Calculated properties

Compound	Symmetry	System	expt.	Theory	Remark	Result
IrMo3	Pm-3n, cubic	-	a = 4.974 Å (A15)	DFT (r2SCAN)	-	lattice constant a 4.974 Å; ρ_calc 12.96 g/cm³; avg. NN distance rNN 2.560 Å; mean bond length at the Ir site for 12-fold coordination 2.780 Å
HfN2Zn	I-42d, tetragonal	(1 1 0) facet, film 9.9 angstroms in thickness	-	DFT-PBEsol	-	ionization potential (IP) 3.99 eV
potassium hexafluoroosmate(V) (KOsF6)	R-3m, rhombohedral	-	-	DFT (r2SCAN)	-	lattice constant a 7.520 Å; lattice constant c 7.336 Å; ρ_calc 4.761 g/cm³; avg. NN distance rNN 2.014 Å; mean bond length at the K site for 12-fold coordination 2.888 Å
As4BeGe2Zn	I-4, tetragonal	(1 0 0) facet, film 8.3 angstroms in thickness	-	HISS	-	theoretical electronic band gap 1.11 eV
Cu2O3	Fdd2	Cd substituting for Cu, 1 in 12	-	vdW-DF2	doubtful: it includes the strain energy of another functional's geometry	energy of substitution -0.29 eV
SrScSn	P4/nmm	(100) surface, 11.9 Å film	-	hybrid DFT (HSE06)	-	density of states within about 0.2 eV of the Fermi energy 0.827 states/eV per atom
Li9Si2Ge	Immm	-	-	optPBE-vdW	-	atomic volume 14.8 Å³/atom
yttrium tantalate (YTaO4)	Pmn21, orthorhombic	(1 0 0) facet, film 7.1 angstroms in thickness	-	r2SCAN+rVV10	-	ionization potential (IP) 5.82 eV
Ca2CrNbO6	P21/c, monoclinic	(0 1 0) facet, film 11.0 angstroms in thickness	-	DFT-PBEsol	not the ground state	electron affinity 3.62 eV
Se5Sr4Y	I4/m, tetragonal	Te-for-Se substitution (Te_{Se}) (next to 4 Sr and 2 Y), 1-in-15 replacement	-	DFT-PBEsol	-	energy of substitution 0.86 eV
S3SeSnW	Imm2, orthorhombic	(1 1 0) facet, film 15.3 angstroms in thickness	-	r2SCAN+SOC	-	surface formation energy 0.26 J m-2
Pb7S5SeTe	Cm, monoclinic	neutral Se on the S site (Se_{S}) (site 3 of 5), 42 atoms per supercell	-	hybrid DFT (HSE06)	-	theoretical largest energy gap near the Fermi level 0.833 eV; theoretical energy gap between occupied and unoccupied states 0.833 eV